Simulation summary

[r2SCAN+rVV10] clean MgO(100) surface, etch step Br2(g) → Br (on 1 Mg) + Br (on 1 O) (Br2 breaking its Br-Br bond), supercell cross-section 1.41 nm² (remark: not checked against measurements; the product is barely a minimum): energy of reaction (infinitely separated reactants to product) = 0.15 eV
[rev-vdW-DF2] SiClF2* dissociation to SiF2* + Cl* on Ni-terminated δ-Ni2Si(100) (cell axes ordered b < a < c) (remark: not checked against measurements): reaction energy relative to isolated adsorbed species, without coadsorbate interactions = 0.10 eV